formula; space group; case; functional; remark; result
gaseous ReH2; -; name: rhenium dihydride; binary-encounter-Bethe (BEB) theory on Hartree-Fock orbitals with an ωB97M-V threshold; "not checked against measurements; Hartree-Fock's electronic state may differ from DFT's; a ground state's spin is unsure"; "peak electron-impact total ionization cross section (TICS) 6.43 Å²; electron energy at the ionization cross section maximum 64 eV"
gas-phase dissociative ionization e⁻ + nPrSH → CH3CH2CHSH + H⁺ + 2 e⁻; -; parent molecule: 1-propanethiol; B2GP-PLYP-D3(BJ)//ωB97X-D3(BJ); not checked against measurements; thermochemical onset at 0 K 17.46 eV
InGaZnO4 in a low-density amorphous state at 5.53 g/cm³; -; "Zn atom (bonded to 4 O and 1 H; to 4 O without the defect; 2.06 Å from the defect) at interstitial H (charge -1; as H on metal; nearest metals Zn at 1.7 Å, Zn at 1.9 Å, Zn at 2.1 Å, Ga at 2.7 Å and Zn at 2.7 Å)"; LAK on r²SCAN geometries; "such values missed their lab check; a learned potential made the glass; usually not the lowest form at this charge; the sign means little, as η is near 1"; electric quadrupole interaction constant C_Q(⁶⁷Zn) -16.6 MHz
TaSi2; P6_222, #180; B_Si defect; r²SCAN; not checked against measurements; "defect formation energy relative to the lowest-energy B site at the Ta-rich limit where a native defect becomes spontaneous 0.00 eV; defect formation energy relative to the lowest-energy B site at the Si-rich limit where a native defect becomes spontaneous 0.82 eV; formation energy relative to the most stable B site, at the midpoint of the chemical potential range 0.00 eV"
AlBr adsorbed on W(110); -; -; detailed balance with unit sticking on RPBE//rev-vdW-DF2; the same calculation in rev-vdW-DF2 missed its lab check on binding energies; "log10 of the rate constant for desorption in s⁻¹ at 200 °C -10.2; log10 of the rate constant for desorption in s⁻¹ at 300 °C -5.7; log10 of the rate constant for desorption in s⁻¹ at 400 °C -2.6"
amorphous In-Ga oxide (In:Ga = 3:1); -; "O atom (bonded to 3 In; 3.14 Å from the defect) at an O vacancy (charge 0; the missing O was bonded to 2 In and 2 Ga; nearest metals Ga at 1.8 Å, In at 1.9 Å, Ga at 2.2 Å, In at 2.7 Å and Ga at 3.3 Å)"; r²SCAN; "not checked against measurements; a learned potential made the glass; it may ionize in a larger cell; with the core hole its sign may differ"; "initial-state chemical shift of the O 1s binding energy from its mean in the defect-free film -0.15 eV; O 1s binding energy shift in the initial-state approximation, relative to the same atom without the defect -0.07 eV"
free-standing (101) slab of nonpolar orthorhombic (Pbcn) ZrO2 with 12 cation layers; -; Miller indices referred to a 5.0 × 5.6 × 5.2 Å cell, clean surface; r²SCAN+rVV10; "this method missed its lab check; the Pbcn crystal isn't quite a minimum; the film left that phase as it relaxed, and what it became depends on the search"; "bulk-referenced out-of-plane strain between cation planes 1 and 2 (labeled from the surface, two-face average) -46.5 %; bulk-referenced out-of-plane strain between cation planes 2 and 3 (labeled from the surface, two-face average) 43.3 %; bulk-referenced out-of-plane strain between cation planes 3 and 4 (labeled from the surface, two-face average) -38.8 %; bulk-referenced out-of-plane strain between cation planes 4 and 5 (labeled from the surface, two-face average) 38.0 %; bulk-referenced out-of-plane strain between cation planes 5 and 6 (labeled from the surface, two-face average) -36.5 %; bulk-referenced out-of-plane strain between cation planes 6 and 7 (labeled from the surface, two-face average) 37.0 %"
two-atom system of uncharged He and V in free space; -; lowest electronic state found, relative to the separated-atom limit; scalar-relativistic r²SCAN; not checked against measurements; "V(r = 0.05 Å) 9300.8 eV; V(r = 0.07 Å) 5907.8 eV; V(r = 0.1 Å) 3508.2 eV; V(r = 0.125 Å) 2480.4 eV; V(r = 0.15 Å) 1847.4 eV; V(r = 0.2 Å) 1125.6 eV"
a-SiO2 (4.1 OH/nm²); -; "tetrakis(dimethylamido)molybdenum adsorbed on a full inhibitor layer of (dimethylamino)trimethylsilane (bound by SiMe3(NMe2) + H* → SiC3H9* + C2H7N; 2.8 per nm²), less one molecule per cell,, supercell area of 1.45 nm²"; HSE06-D3(BJ)//r²SCAN+rVV10; "not checked against measurements; one patch of a glass that a learned potential made; the slab has a lower form"; molecular E_ads, negative for exothermic adsorption -0.76 eV
interstitial H at the coincidence interface of tetragonal MoSi2(110) with two sheets of graphene; -; one solute per 0.71 nm² of interface, 4:13 surface-cell match, rotation angle 13.9°, graphene under 2.1% and 1.8% in-plane strain; RPBE+D4; "not checked against measurements; an idealized interface, with no sites tried inside the graphene"; segregation energy at the most stable site, relative to an interstitial site in bulk MoSi2 (negative = favourable) -1.11 eV
Cu; Fm-3m, #225; cleavage along the (311) plane, fracture between adjacent planes of atoms initially 1.08 Å apart; r²SCAN; -; "cohesive stress at a rigid separation of 1.4 Å 14.3 GPa; cohesive stress at a rigid separation of 1.9 Å 8.60 GPa; cohesive stress at a rigid separation of 2.6 Å 3.98 GPa; cohesive stress at a rigid separation of 3.6 Å 1.17 GPa"
amorphous Ga2O3; -; "O atom (neighbours Ga at 1.88 Å (which has 3 O), Ga at 1.97 Å (5 O), Ga at 2.03 Å (4 O); 2.02 Å from the defect) at an O vacancy holding one H (charge 0; as H on metal; the missing O was bonded to 3 Ga; nearest metals Ga at 1.8 Å, Ga at 1.8 Å, Ga at 1.9 Å, Ga at 3.1 Å and Ga at 3.7 Å)"; HSE06 on r²SCAN geometries; "a learned potential made the glass; this form is never the stable one in HSE06"; "s-channel spin population in the atom's projector augmented-wave sphere 0.006 electrons; p-projected spin density integrated over the atomic PAW sphere 0.039 electrons"
[SnCl3(OH)]2- in aqueous media; -; singlet, see-saw structure; B3LYP-D4/C-PCM with no outer waters; -; "r(O–H) for the most positive H 0.973 Å; ZPE 37.4 kJ/mol; coordination number of tin 4"
Ge(100)-p(2×2) (clean, buckled dimers); -; "F atom (bonded to Ge of the surface; one of 3 alike) of reacted ClF3 (split into Cl (on Ge) and 3 × F (on Ge)), adsorption density 0.78 nm⁻²"; HSE06 ΔSCF on r²SCAN+rVV10 geometries; "not checked against measurements; other products may be lower"; shift in fluorine 1s binding energy from the average for nonequivalent fluorine atoms bonded to chlorine in ClF3 vapor -4.44 eV
bare (001) surface of the monoclinic polymorph of HfO2; -; ordered monolayer of the thiol C11H24OS (R-SH → RS* + H*, R = 11-hydroxyundecyl, H* on a surface anion); r²SCAN+rVV10 on rev-vdW-DF2 geometries; "this kind of calculation missed its lab check; at one density or more, includes a rearrangement of the surface"; most favorable packing density by energy per molecule (2.53 or 3.79) 3.79 molecules/nm²
neutral complex [VCl2(H2O)4] in water; -; geometry: octahedral, multiplicity: 4; B3LYP-D4/C-PCM with 12 explicit outer waters; -; "V–Cl bond length (avg.) 2.551 Å; mean V–O(H2O) bond length 2.170 Å; number of H-bonds donated by the solute to the outer waters 7; number of hydrogen bonds donated to the solute by outer-shell water molecules 7"